bare β-Ga2O3(010), surface Ga atom (bonded to 3 O, and to O of the adsorbate; 0.1 Å below the adsorbate-free surface's top heavy atom; Ga-O 1.81 to 1.87 Å, Ga-adsorbate O 1.89 Å) beside reacted HCOOH (split into CHO2 (on Ga) and H (on O)), coverage 0.73 per nm² by r²SCAN ΔSCF on r²SCAN+rVV10 geometries (remark: its lab check passed, but had no case like this; the surface is metastable, as it has a lower form; other products may be lower) → Ga 2p3/2 relative binding energy (substrate line set to zero) 0.83 eV, Ga 2p3/2 XPS shift due to initial-state effects, measured from the substrate's own peak 0.67 eV, final-state term of ΔE$_{B}$(Ga 2p3/2) relative to the substrate peak 0.16 eV